{"compound": "Hg2Mn3O8", "space_group": "C2/m", "system": "(201) surface", "method": "r2SCAN+U", "surface energy [J/m2]": 1.06}
{"compound": "InSiS3", "space_group": "P-31m", "method": "DFT-HSE06", "theoretical band gap [eV]": 2.11}
{"compound": "Ag2CdSiSeS3", "space_group": "Pc, no. 7", "method": "r2SCAN+rVV10", "Young's modulus [GPa]": 38}
{"compound": "titanium aluminum carbide (Ti6Al2C)", "space_group": "Fm-3m, no. 225", "method": "DFT-r2SCAN", "energy of formation [eV/atom]": -0.45}
{"compound": "Bi2OS2", "space_group": "P4/nmm, no. 129", "method": "PBEsol, with the gap widened to HSE06's", "electronic permittivity with the gap widened to HSE06's": 15.1, "static permittivity with the gap widened to HSE06's": 95.4}
{"compound": "Sc4Sb3S", "space_group": "Cmmm, no. 65", "method": "r2SCAN+rVV10", "density [g/cm³]": 5.15, "energy above competing phases [meV/atom]": 60, "cohesive energy [eV/atom]": 4.85, "states at Fermi level [per eV per atom]": 0.29}
{"compound": "Bi2CuSe3Cl", "space_group": "C2/m", "method": "DFT-HSE06", "theoretical least direct gap [eV]": 1.37}
{"compound": "Al8BC5", "space_group": "R-3m, no. 166", "method": "r2SCAN+rVV10", "energy of formation [eV/atom]": -0.16}